Relaxed structures from a DFT study of CHCCHCH(O)CC adsorbed on Rh(100)

They can include metastable forms and reference structures, such as a clean host or a free molecule. Learned potentials proposed many of the starting structures, and made any amorphous part.

A slab (C6H3ORh80), relaxed in rev-vdW-DF2 with the first 48 atoms held:
90
Lattice="10.7803 0 0 0 10.7803 0 0 0 25" pbc="T T F"
Rh 0 0 6
Rh 2.695 0 6
Rh 5.39 0 6
Rh 8.085 0 6
Rh 0 2.695 6
Rh 2.695 2.695 6
Rh 5.39 2.695 6
Rh 8.085 2.695 6
Rh 0 5.39 6
Rh 2.695 5.39 6
Rh 5.39 5.39 6
Rh 8.085 5.39 6
Rh 0 8.085 6
Rh 2.695 8.085 6
Rh 5.39 8.085 6
Rh 8.085 8.085 6
Rh 1.347 1.347 7.906
Rh 4.043 1.347 7.906
Rh 6.738 1.347 7.906
Rh 9.433 1.347 7.906
Rh 1.347 4.043 7.906
Rh 4.043 4.043 7.906
Rh 6.738 4.043 7.906
Rh 9.433 4.043 7.906
Rh 1.347 6.738 7.906
Rh 4.043 6.738 7.906
Rh 6.738 6.738 7.906
Rh 9.433 6.738 7.906
Rh 1.347 9.433 7.906
Rh 4.043 9.433 7.906
Rh 6.738 9.433 7.906
Rh 9.433 9.433 7.906
Rh 0 0 9.811
Rh 2.695 0 9.811
Rh 5.39 0 9.811
Rh 8.085 0 9.811
Rh 0 2.695 9.811
Rh 2.695 2.695 9.811
Rh 5.39 2.695 9.811
Rh 8.085 2.695 9.811
Rh 0 5.39 9.811
Rh 2.695 5.39 9.811
Rh 5.39 5.39 9.811
Rh 8.085 5.39 9.811
Rh 0 8.085 9.811
Rh 2.695 8.085 9.811
Rh 5.39 8.085 9.811
Rh 8.085 8.085 9.811
Rh 1.343 1.34 11.73
Rh 6.738 1.348 11.722
Rh 9.431 1.349 11.741
Rh 4.038 1.353 11.734
Rh 1.342 4.043 11.744
Rh 4.047 4.036 11.727
Rh 6.754 4.039 11.741
Rh 1.357 6.732 11.729
Rh 4.05 6.732 11.721
Rh 6.742 6.723 11.711
Rh 9.437 6.725 11.718
Rh 1.35 9.435 11.727
Rh 4.039 9.442 11.717
Rh 9.442 9.421 11.713
Rh 6.726 9.46 11.703
Rh 9.445 4.057 11.758
Rh 5.386 0.007 13.549
Rh 5.397 2.687 13.55
Rh 2.734 5.378 13.54
Rh 5.395 5.389 13.547
Rh 2.737 8.087 13.527
Rh 5.386 8.086 13.526
Rh 2.695 0.007 13.556
Rh 2.686 2.683 13.554
Rh 8.076 2.693 13.64
Rh 10.764 2.664 13.643
Rh 7.982 8.079 13.569
Rh 8.077 10.779 13.647
Rh 0.079 5.313 13.735
Rh 8.036 5.453 13.7
Rh 0.097 8.107 13.651
Rh 10.775 10.759 13.658
C 9.396 9.598 14.657
C 9.431 4.7 15.043
C 9.294 8.278 15.043
C 9.415 3.284 15.091
O 0.25 6.766 15.248
C 8.847 5.835 15.692
C 9.745 7.063 15.85
H 9.408 2.735 16.045
H 8.068 5.696 16.452
H 9.899 7.3 16.92

A slab (C6H3ORh80), relaxed in rev-vdW-DF2 with the first 48 atoms held:
90
Lattice="10.7803 0 0 0 10.7803 0 0 0 25" pbc="T T F"
Rh 0 0 6
Rh 2.695 0 6
Rh 5.39 0 6
Rh 8.085 0 6
Rh 0 2.695 6
Rh 2.695 2.695 6
Rh 5.39 2.695 6
Rh 8.085 2.695 6
Rh 0 5.39 6
Rh 2.695 5.39 6
Rh 5.39 5.39 6
Rh 8.085 5.39 6
Rh 0 8.085 6
Rh 2.695 8.085 6
Rh 5.39 8.085 6
Rh 8.085 8.085 6
Rh 1.347 1.347 7.906
Rh 4.043 1.347 7.906
Rh 6.738 1.347 7.906
Rh 9.433 1.347 7.906
Rh 1.347 4.043 7.906
Rh 4.043 4.043 7.906
Rh 6.738 4.043 7.906
Rh 9.433 4.043 7.906
Rh 1.347 6.738 7.906
Rh 4.043 6.738 7.906
Rh 6.738 6.738 7.906
Rh 9.433 6.738 7.906
Rh 1.347 9.433 7.906
Rh 4.043 9.433 7.906
Rh 6.738 9.433 7.906
Rh 9.433 9.433 7.906
Rh 0 0 9.811
Rh 2.695 0 9.811
Rh 5.39 0 9.811
Rh 8.085 0 9.811
Rh 0 2.695 9.811
Rh 2.695 2.695 9.811
Rh 5.39 2.695 9.811
Rh 8.085 2.695 9.811
Rh 0 5.39 9.811
Rh 2.695 5.39 9.811
Rh 5.39 5.39 9.811
Rh 8.085 5.39 9.811
Rh 0 8.085 9.811
Rh 2.695 8.085 9.811
Rh 5.39 8.085 9.811
Rh 8.085 8.085 9.811
Rh 1.345 1.338 11.736
Rh 6.732 1.335 11.734
Rh 9.435 1.346 11.72
Rh 4.05 1.357 11.73
Rh 1.335 4.036 11.717
Rh 4.048 4.048 11.723
Rh 6.748 4.041 11.71
Rh 9.437 4.049 11.731
Rh 1.325 6.728 11.717
Rh 4.049 6.74 11.727
Rh 6.733 6.747 11.745
Rh 9.425 6.74 11.733
Rh 1.357 9.44 11.716
Rh 4.057 9.441 11.723
Rh 6.726 9.432 11.74
Rh 9.429 9.431 11.739
Rh 2.686 2.713 13.522
Rh 5.412 2.712 13.535
Rh 8.09 2.7 13.546
Rh 8.082 5.383 13.549
Rh 5.48 0.027 13.64
Rh 8.092 0.012 13.551
Rh 10.773 2.702 13.554
Rh 2.715 5.346 13.62
Rh 0.005 5.384 13.555
Rh 5.399 5.384 13.627
Rh 2.673 7.971 13.627
Rh 8.084 8.078 13.558
Rh 10.76 0.012 13.667
Rh 2.692 0.101 13.667
Rh 10.766 8.085 13.661
Rh 5.423 8.153 13.724
C 1.048 9.447 14.699
C 4.035 7.339 15.038
C 2.376 9.374 15.045
C 4.051 5.925 15.079
O 4.131 0.085 15.238
C 4.559 8.459 15.739
C 3.627 9.653 15.866
H 4.054 5.369 16.029
H 5.332 8.344 16.508
H 3.425 9.9 16.924

A slab (C6H3ORh80), relaxed in rev-vdW-DF2 with the first 48 atoms held:
90
Lattice="10.7803 0 0 0 10.7803 0 0 0 25" pbc="T T F"
Rh 0 0 6
Rh 2.695 0 6
Rh 5.39 0 6
Rh 8.085 0 6
Rh 0 2.695 6
Rh 2.695 2.695 6
Rh 5.39 2.695 6
Rh 8.085 2.695 6
Rh 0 5.39 6
Rh 2.695 5.39 6
Rh 5.39 5.39 6
Rh 8.085 5.39 6
Rh 0 8.085 6
Rh 2.695 8.085 6
Rh 5.39 8.085 6
Rh 8.085 8.085 6
Rh 1.347 1.347 7.906
Rh 4.043 1.347 7.906
Rh 6.738 1.347 7.906
Rh 9.433 1.347 7.906
Rh 1.347 4.043 7.906
Rh 4.043 4.043 7.906
Rh 6.738 4.043 7.906
Rh 9.433 4.043 7.906
Rh 1.347 6.738 7.906
Rh 4.043 6.738 7.906
Rh 6.738 6.738 7.906
Rh 9.433 6.738 7.906
Rh 1.347 9.433 7.906
Rh 4.043 9.433 7.906
Rh 6.738 9.433 7.906
Rh 9.433 9.433 7.906
Rh 0 0 9.811
Rh 2.695 0 9.811
Rh 5.39 0 9.811
Rh 8.085 0 9.811
Rh 0 2.695 9.811
Rh 2.695 2.695 9.811
Rh 5.39 2.695 9.811
Rh 8.085 2.695 9.811
Rh 0 5.39 9.811
Rh 2.695 5.39 9.811
Rh 5.39 5.39 9.811
Rh 8.085 5.39 9.811
Rh 0 8.085 9.811
Rh 2.695 8.085 9.811
Rh 5.39 8.085 9.811
Rh 8.085 8.085 9.811
Rh 1.355 1.346 11.728
Rh 4.036 1.344 11.724
Rh 6.737 1.34 11.725
Rh 9.449 1.372 11.698
Rh 1.338 4.04 11.705
Rh 6.748 4.027 11.718
Rh 4.046 4.058 11.747
Rh 9.411 4.069 11.749
Rh 1.336 6.745 11.725
Rh 4.057 6.745 11.748
Rh 6.745 6.728 11.733
Rh 9.425 6.737 11.725
Rh 1.348 9.442 11.72
Rh 6.724 9.421 11.735
Rh 9.443 9.443 11.705
Rh 4.035 9.425 11.751
Rh 10.775 0.017 13.54
Rh 0.002 2.697 13.544
Rh 2.686 2.685 13.549
Rh 5.388 2.66 13.527
Rh 8.103 2.692 13.543
Rh 10.774 5.387 13.546
Rh 10.748 8.104 13.542
Rh 2.702 0.015 13.557
Rh 8.115 0.029 13.589
Rh 8.156 5.425 13.647
Rh 8.12 8.12 13.598
Rh 5.401 5.252 13.672
Rh 2.638 5.364 13.654
Rh 2.596 8.14 13.678
Rh 5.441 10.779 13.653
Rh 5.313 8.105 13.77
C 3.416 6.775 14.778
C 4.711 6.466 15.086
C 6.923 8.774 15.065
C 6.87 10.213 15.057
O 6.804 5.557 15.296
C 6.12 7.974 15.89
H 6.853 0.003 16
C 5.929 6.47 15.971
H 5.459 8.487 16.604
H 5.796 6.12 17.01
